compound & symmetry & system & theory & remark & result \\
\hline
Hf2MoTi2S5Se5 & Cm, no. 8 & - & DFT-PBEsol & - & DOS within ~0.4 eV of EF 0.399 states/eV per atom; spin polarization near the Fermi level 10.25 %; largest atomic spin magnetic moment 0.726 μB \\
Ti2WNb2C5 & R3m, no. 160 & - & TM & - & DOS within ~0.4 eV of EF 0.323 states/eV per atom \\
VPt3 & Pm-3m, no. 221 & magnesium-for-platinum substitution (Mg_Pt), with 8.33% magnesium & TM & - & DOS within ~0.4 eV of EF 0.863 states/eV per atom; spin polarization near the Fermi level 76.35 %; total spin magnetic moment of the cell 6.458 μB; largest atomic spin magnetic moment 1.602 μB \\
Mg4RhAu2Ag & R-3m, no. 166 & neutral rhodium-on-magnesium antisite defect (Rh_Mg) (next to 3 Ag, 4 Au, 6 Mg and 1 Rh), 32 atoms/cell & DFT-PBEsol & - & DOS within ~0.4 eV of EF 0.395 states/eV per atom \\
δ-Pd2Al3 & - & thallium-for-aluminum substitution (Tl_Al) (11-fold site), site fraction 1/27 & DFT-r2SCAN & - & DOS within ~0.4 eV of EF 0.228 states/eV per atom \\
C49 HfGe2 & - & neutral hafnium vacancy (V_Hf), 30 atoms/cell & DFT-PBEsol & - & DOS within ~0.4 eV of EF 0.271 states/eV per atom \\
δ-Al3Ni2 & - & iron-for-aluminum substitution (Fe_Al) (11-fold site), site fraction 1/18 & DFT (LDA) & - & DOS within ~0.4 eV of EF 0.376 states/eV per atom; spin polarization near the Fermi level -12.21 %; total spin magnetic moment of the cell 3.205 μB; largest atomic spin magnetic moment 2.779 μB \\
TiCo2Al & P4/mmm, no. 123 & niobium-for-titanium substitution (Nb_Ti), site fraction 1/8 & DFT-PBEsol & - & DOS within ~0.4 eV of EF 0.756 states/eV per atom; spin polarization near the Fermi level 12.26 %; total spin magnetic moment of the cell 5.76 μB; largest atomic spin magnetic moment 0.415 μB \\
Co2PtNi2Al5 & P4mm, no. 99 & neutral platinum-on-aluminum antisite defect (Pt_Al) (next to 5 Al, 4 Ni and 4 Pt), 40 atoms/cell & LAK & - & DOS within ~0.4 eV of EF 0.457 states/eV per atom \\
HfNi2Si3 & C2/m & - & DFT-r2SCAN & - & DOS within ~0.4 eV of EF 0.333 states/eV per atom \\
Ba2Mg2Ga & P-1, no. 2 & silicon-for-gallium substitution (Si_Ga), site fraction 1/6 & DFT-HSE06 & - & DOS within ~0.4 eV of EF 0.511 states/eV per atom \\
L21 NbRu2Al & - & - & AM05 & - & DOS within ~0.4 eV of EF 0.131 states/eV per atom \\
Sc6PtSe5 & C2/m, no. 12 & neutral selenium vacancy (V_Se) (site 1 of 3), 36 atoms/cell & DFT-PBEsol & - & DOS within ~0.4 eV of EF 0.555 states/eV per atom \\
Ti6Rh7Al16 & Fm-3m, no. 225 & neutral magnesium in an interstitial position (Mg_i), 29 atoms/cell & DFT-HSE06 & - & DOS within ~0.4 eV of EF 0.344 states/eV per atom \\
Ta3NbRu4 & P4/mmm & Ni substituting for Ru (site 1 of 4), 12.5% Ni & r2SCAN+rVV10 & - & DOS within ~0.4 eV of EF 0.795 states/eV per atom \\
NbW4S8Se2 & Cm & neutral W-on-Se antisite (site 1 of 2), 30-atom cell & DFT-HSE06 & doubtful: the average over energy may be far from the value at the Fermi level itself, and can even change the other way & DOS within ~0.4 eV of EF 0.144 states/eV per atom \\